Computed values

r2SCAN meta-GGA run on amorphous InGaZnO4 of low density (4.75 g/cm³), O atom (bonded to 2 In and 2 Zn; 3.51 Å from the defect) at an O vacancy (charge 0; the missing O was bonded to 3 In and 1 Ga; nearest metals In at 2.0 Å, Ga at 2.0 Å, In at 2.2 Å, In at 2.5 Å and Zn at 3.5 Å) (remark: such values missed their lab check; a learned potential made the glass) finished: ¹⁷O C_Q = 2.44 MHz, ηQ = 0.44
HSE06 on r2SCAN geometries run on a-In-Zn-O (cation ratio In:Zn = 1:3), O atom (bonded to 3 In and 1 Zn; 2.56 Å from the defect) at an O vacancy (charge +2; the missing O was bonded to 1 In and 3 Zn; nearest metals Zn at 2.1 Å, In at 2.2 Å, Zn at 2.3 Å, Zn at 2.4 Å and In at 3.4 Å) (remark: such values missed their lab check; a learned potential made the glass; includes a lasting rearrangement of the glass) finished: ¹⁷O C_Q = -4.22 MHz
LAK on r2SCAN geometries run on a-In–Ga–Zn–O with cation ratio In:Ga:Zn = 1:3:6, O atom (bonded to 1 Ga and 3 Zn at 1.91 to 2.07 Å), melt-quench model no. 2, without defects (remark: such values missed their lab check; a learned potential made the glass) finished: ¹⁷O C_Q = -2.42 MHz
LAK on r2SCAN geometries run on a-In–Ga–Zn–O with cation ratio In:Ga:Zn = 1:1:4, O atom (bonded to 1 Ga and 2 Zn; 3.15 Å from the defect) at an O vacancy holding one H (charge -1; as H on metal; the missing O was bonded to 1 In and 3 Zn; nearest metals Ga at 1.5 Å, In at 1.8 Å, Zn at 2.5 Å, Zn at 2.6 Å and Zn at 3.3 Å) (remark: such values missed their lab check; a learned potential made the glass; metals trap two of the electrons, and in HSE06 such forms are almost never as stable as charge +1) finished: ¹⁷O C_Q = 4.67 MHz